DD-r2SCAN gives a V<sub>C</sub>-Ga<sub>Si</sub> pair in 4H-SiC (most stable geometry for each charge state) (remark: not checked against measurements) a lowest principal elastic dipole moment at charge 0 (positive sign: defect expands the lattice) of -3.3 eV, a P<sub>2</sub> (q = 0), elastic dipole tensor eigenvalue with P<sub>1</sub> ≤ P<sub>2</sub> ≤ P<sub>3</sub> (positive for expansion) of -1.4 eV and a largest eigenvalue of the defect force-dipole tensor at charge 0 (positive when the defect expands the lattice) of 13.3 eV.
HISS gives Ir on Ti's site in rutile TiO2 in P42/mnm (net spin 3 μB at charge +2 and 2 μB at charge +1) (remark: depends on the cell's size; the host also self-traps holes; such barriers missed their lab check, and real ones can be far lower) a classical hole capture barrier at charge +1 from the configuration coordinate diagram of 0.04 eV and a Marcus barrier for hole capture in charge state +1 of 0.03 eV.
LAK on r2SCAN geometries gives a Zn atom (bonded to 5 O; 3.86 Å from the defect) at an O vacancy with one H 3.9 Å away (charge -1; as H on metal; the missing O was bonded to 1 In, 2 Ga and 1 Zn; the metals nearest to the vacant site are Zn at 1.5 Å, Ga at 1.8 Å, Ga at 2.1 Å, Zn at 2.6 Å and In at 3.6 Å) in amorphous oxide with a metal composition of In:Ga:Zn = 2:3:1 (remark: such values missed their lab check; a learned potential made the glass; metals trap two of the electrons, and in HSE06 such forms are almost never as stable as charge +1; the sign means little, as η is near 1) a C_Q(⁶⁷Zn) of 18.8 MHz.
HSE predicts that substitutional N at the O site in a-InGaZnO with In:Ga:Zn = 4:1:1 (site: O, original coordination: 4 In (2.05, 2.18, 2.26, 2.46 Å)) (remark: a learned potential made the glass; not checked against measurements, and a related check on crystals missed; one site in one model) has an energy change on filling the oxygen vacancy from ½N<sub>2</sub> (charge +2 before and -1 after, Fermi level at the conduction band edge, negative if favourable) of 2.58 eV.
RPBE ΔSCF on r2SCAN+rVV10 geometries gives a surface Ti atom (bonded to 7 Si, and to N of the adsorbate; 0.1 Å above the adsorbate-free surface's top heavy atom; one of 2 alike) beside intact adsorbed Zr(NMe2)4 on clean (001)-oriented C54 TiSi<sub>2</sub> surface (surface coverage 0.64 nm⁻²) (remark: its lab check passed, but had no case like this; the thin slab distorts; the surface is metastable, as it has a lower form; a bond of the surface opens) a Ti 2p3/2 CLS relative to the substrate component of 0.66 eV.
HSE06+D3(BJ) gives a near-interface oxygen interstitial in a-Al<sub>2</sub>O<sub>3</sub>/ML-MoS<sub>2</sub> (a-Al<sub>2</sub>O<sub>3</sub> side, 5.5 Å from interface 1, nearest neighbors 2 Al and 1 O (q = +1), 3 Al (q = -2)) (remark: one site in one model; its depth differs with its charge; this method missed its lab check) an effective correlation energy U (negative for negative-U behavior), charge state 0 of 1.12 eV.
HSE06 on r2SCAN geometries predicts that an H atom (of a hydroxyl; nearest O at 0.978 and 1.75 Å; its O has Zn at 1.99 Å (which has 4 O), In at 2.22 Å (4 O), Zn at 2.42 Å (5 O)) at interstitial H (charge -1; as a hydroxyl; nearest metals Zn at 2.5 Å, In at 2.5 Å, Zn at 2.6 Å, In at 2.7 Å and Zn at 2.7 Å) in amorphous In-Zn oxide (In:Zn = 1:3) (remark: such values missed their lab check, which had only other elements; a learned potential made the glass; it may ionize in a larger cell; metals trap two of the electrons, and in HSE06 such forms are almost never as stable as charge +1) has a ²H quadrupole coupling constant C_Q of 0.249 MHz and a η<sub>Q</sub> of 0.03.
LAK on r2SCAN+rVV10 geometries gives Sn-doped 2H-MoTe<sub>2</sub> (P63/mmc) with 4.17% of Mo sites substituted (5.4×10²⁰ cm⁻³) (neutral dopants periodically arranged in the layered bulk, cell fixed to the undoped r2SCAN+rVV10 one, spin-orbit interaction omitted) (remark: not checked against measurements; the conduction band edge is ill-defined) a shift ΔE of the lowest CBM-derived majority-spin level upon doping of -0.339 eV, a spectral weight (lowest level of the split CB edge, majority spin) of 11 %, a doping-induced shift of the second-lowest sublevel of the split conduction band edge (majority spin) of -0.066 eV, a majority-spin spectral weight of the second-lowest split conduction-band-edge level of 49 %, a change on doping of the energy of the third-lowest level split off the conduction band edge, majority-spin channel of 0.277 eV and a majority-spin spectral weight of the third-lowest split conduction-band-edge level of 17 %.